First-principles data

According to DFT-PBE, a neutral Ga vacancy (site 2 of 2) in CaGa4O7 (C2/c) (24-atom cell) has an average nearest-neighbor outward relaxation at the defect site of 0.202 angstrom and a largest atomic shift in the host crystal of 0.497 angstrom.
At the PBE+D3(BJ) level, Se(W)⁰ in trigonal WMoSSe₃ (#156) (24-atom simulation cell) shows an average nearest-neighbor outward relaxation at the defect site of 0.077 angstrom and a largest atomic shift in the host crystal of 0.155 angstrom.
At the DFT (LDA) level, V(Ti)⁰ in tetragonal Ba₂ZrTiO₆ (#99) (40-atom simulation cell) shows an average nearest-neighbor outward relaxation at the defect site of 0.144 angstrom and a largest atomic shift in the host crystal of 0.292 angstrom.
At the DFT (LDA) level, a neutral Nb vacancy in WC-type NbN (P-6m2) (36-atom cell) shows an average nearest-neighbor outward relaxation at the defect site of 0.112 angstrom and a largest atomic shift in the host crystal of 0.158 angstrom.
At the DFT-r2SCAN level, a neutral Zr vacancy in HfZrCN (P4/mmm) (32-atom cell) shows an average nearest-neighbor outward relaxation at the defect site of 0.079 angstrom and a largest atomic shift in the host crystal of 0.090 angstrom.
According to PBE+D3(BJ), a neutral W vacancy (site 4 of 4) in W4S7Se (Cm) (24-atom cell) has an average nearest-neighbor outward relaxation at the defect site of -0.004 angstrom and a largest atomic shift in the host crystal of 0.435 angstrom.
At the DFT-PBE level, V(Ge)⁰ in rhombohedral GeSi₃ (#166) (32-atom simulation cell) shows an average nearest-neighbor outward relaxation at the defect site of -0.136 angstrom and a largest atomic shift in the host crystal of 0.160 angstrom.
According to DFT-PBE, V(Ge)⁰ (site 5 of 5) in trigonal Ge₅Si₃ (#156) (32-atom simulation cell) has an average nearest-neighbor outward relaxation at the defect site of -0.152 angstrom and a largest atomic shift in the host crystal of 0.343 angstrom.
At the DFT (LDA) level, Cu(Ca)⁰ in infinite-layer CaCuO₂ (32-atom simulation cell) shows an average nearest-neighbor outward relaxation at the defect site of -0.007 angstrom and a largest atomic shift in the host crystal of 0.147 angstrom.
At the DFT (LDA) level, V(Nb)⁰ in hexagonal NbReB₄ (#187) (48-atom simulation cell) shows an average nearest-neighbor outward relaxation at the defect site of -0.014 angstrom and a largest atomic shift in the host crystal of 0.054 angstrom.
According to DFT-PBE, v(V)⁰ in hexagonal Li₂ZnVO₄ (#187) (32-atom simulation cell) has an average nearest-neighbor outward relaxation at the defect site of 0.323 angstrom and a largest atomic shift in the host crystal of 0.473 angstrom.
At the DFT-PBE level, Ge(Si)⁰ in hexagonal Ge₃Si₃N₈ (#174) (28-atom simulation cell) shows an average nearest-neighbor outward relaxation at the defect site of 0.085 angstrom and a largest atomic shift in the host crystal of 0.097 angstrom.
According to DFT-PBE, V(Zr)⁰ in orthorhombic HfZrO₄ (#65) (24-atom simulation cell) has an average nearest-neighbor outward relaxation at the defect site of 0.181 angstrom and a largest atomic shift in the host crystal of 0.196 angstrom.
According to DFT-PBEsol, Hg(Cd)⁰ in tetragonal CdHgTe₂ (#115) (32-atom simulation cell) has an average nearest-neighbor outward relaxation at the defect site of 0.006 angstrom and a largest atomic shift in the host crystal of 0.006 angstrom.
According to DFT-PBE, V(Al)⁰ in rhombohedral Lu₂FeAl₃ (#166) (24-atom simulation cell) has an average nearest-neighbor outward relaxation at the defect site of 0.002 angstrom and a largest atomic shift in the host crystal of 0.131 angstrom.
At the DFT-PBE level, V(Mg)⁰ in trigonal MgCdS₂ (#156) (36-atom simulation cell) shows an average nearest-neighbor outward relaxation at the defect site of 0.085 angstrom and a largest atomic shift in the host crystal of 0.148 angstrom.
According to PBE+D3(BJ), V(Te)⁰ (next to 2 Ti and 1 Zr) in monoclinic ZrTi₂SnTe₈ (#10) (24-atom simulation cell) has an average nearest-neighbor outward relaxation at the defect site of 0.415 angstrom and a largest atomic shift in the host crystal of 0.448 angstrom.
At the DFT-PBEsol level, V(N)⁰ in tetragonal InGaN₂ (#115) (32-atom supercell, -0.5% in-plane biaxial strain, (001)-oriented in the ordered crystal's frame) shows an average nearest-neighbor outward relaxation at the defect site of -0.006 angstrom and a largest atomic shift in the host crystal of 0.211 angstrom.
According to DFT-PBE, V(Mg)⁰ (site 1 of 2) in orthorhombic Mg₃ZnO₄ (#65) (32-atom simulation cell) has an average nearest-neighbor outward relaxation at the defect site of 0.131 angstrom and a largest atomic shift in the host crystal of 0.150 angstrom.
At the rev-vdW-DF2 level, a neutral Sb vacancy in SnBiSbTe4 (R3m) (28-atom cell) shows an average nearest-neighbor outward relaxation at the defect site of -0.012 angstrom and a largest atomic shift in the host crystal of 0.198 angstrom.
At the DFT-PBE level, V(Br)⁰ (site 2 of 3) in orthorhombic CsAlBr₄ (#62) (24-atom simulation cell) shows an average nearest-neighbor outward relaxation at the defect site of -0.158 angstrom and a largest atomic shift in the host crystal of 0.951 angstrom.
At the DFT-r2SCAN level, Mo(Al)⁰ (next to 10 Al and 2 Mo) in rhombohedral MoAl₅ (#167) (48-atom simulation cell) shows an average nearest-neighbor outward relaxation at the defect site of -0.024 angstrom and a largest atomic shift in the host crystal of 0.123 angstrom.
At the DFT-r2SCAN level, Ge(Si)⁰ in monoclinic GeSi₂O₆ (#5) (36-atom simulation cell) shows an average nearest-neighbor outward relaxation at the defect site of 0.112 angstrom and a largest atomic shift in the host crystal of 0.173 angstrom.
At the DFT-PBE level, V(Zn)⁰ (site 1 of 2) in monoclinic Zn₂GeSiN₄ (#7) (32-atom simulation cell) shows an average nearest-neighbor outward relaxation at the defect site of 0.162 angstrom and a largest atomic shift in the host crystal of 0.189 angstrom.
At the DFT-r2SCAN level, a neutral S-on-Cu antisite in CuGaS2 (P4/mmm) (32-atom cell) shows an average nearest-neighbor outward relaxation at the defect site of 0.042 angstrom and a largest atomic shift in the host crystal of 0.320 angstrom.
At the DFT-PBE level, V(Te)⁰ (next to 3 Cd and 1 Zn) in rhombohedral CdZnTe₂ (#160) (28-atom simulation cell) shows an average nearest-neighbor outward relaxation at the defect site of -0.385 angstrom and a largest atomic shift in the host crystal of 0.773 angstrom.
At the DFT-PBE level, V(Nb)⁰ in rhombohedral NbSiC₂ (#160) (28-atom simulation cell) shows an average nearest-neighbor outward relaxation at the defect site of 0.094 angstrom and a largest atomic shift in the host crystal of 0.105 angstrom.
At the DFT-PBEsol level, Hg(S)⁰ in wurtzite HgS (36-atom simulation cell) shows an average nearest-neighbor outward relaxation at the defect site of 0.256 angstrom and a largest atomic shift in the host crystal of 0.310 angstrom.
At the DFT-PBEsol level, V(Y)⁰ in cubic YB₆ (#221) (28-atom simulation cell) shows an average nearest-neighbor outward relaxation at the defect site of -0.009 angstrom and a largest atomic shift in the host crystal of 0.011 angstrom.
At the DFT-r2SCAN level, V(Cl)⁰ (site 2 of 2) in monoclinic K₅Cl₄I (#12) (30-atom simulation cell) shows an average nearest-neighbor outward relaxation at the defect site of 0.034 angstrom and a largest atomic shift in the host crystal of 0.036 angstrom.
According to DFT-PBEsol, V(Si)⁰ (site 4 of 4) in trigonal Ge₂Si (#156) (48-atom simulation cell) has an average nearest-neighbor outward relaxation at the defect site of -0.556 angstrom and a largest atomic shift in the host crystal of 2.110 angstrom.
According to DFT-PBEsol, Be(Ga)⁰ in hexagonal Be₃Ga (#187) (48-atom simulation cell) has an average nearest-neighbor outward relaxation at the defect site of -0.070 angstrom and a largest atomic shift in the host crystal of 0.070 angstrom.